DFT results

Calculations on a boron dopant on a silicon site (B_{Si}) (next to 1 C) in Si7C in P-43m, no. 215 (1 out of 28) with PBE (remark: doubtful: it includes the strain energy of another functional's geometry) yield an energy of substitution of 0.79 eV. Calculations on a cobalt substitutional (Co_{Os}) in hexagonal close-packed Os (1 out of 36) with PBE+rVV10L yield a N(E) within ~0.4 eV of EF of 0.637 states/eV per atom. With revPBE, we obtain for the IrCoSi2 (100) surface in P2_1, no. 4 (9.1 Å thick layer) a calculated energy band gap of 0.00 eV. Calculations on C substituting for N in willemite-II Si3N4 in I-43d (1 in 16) with PBE yield a total spin magnetic moment of the cell of 0.999 Bohr magnetons and a highest spin moment of any atom of 0.346 Bohr magnetons.